When Ba2YTaO6 (C2/m, monoclinic) is calculated with r²SCAN, the cell volume per atom is 15.1 A^3/atom.
We ran r²SCAN+rVV10 on Cs2Cd3Zr2S8 (P-1, triclinic) and found that its cell volume per atom is 28.6 A^3/atom.
We ran BEEF-vdW on In3Ge (I4/mmm, tetragonal) and found that its cell volume per atom is 26.2 A^3/atom.
We ran MACE-MPA-0 (machine-learned potential) on CaPt2Ge2 (I4/mmm, tetragonal) and found that its cell volume per atom is 19.3 A^3/atom.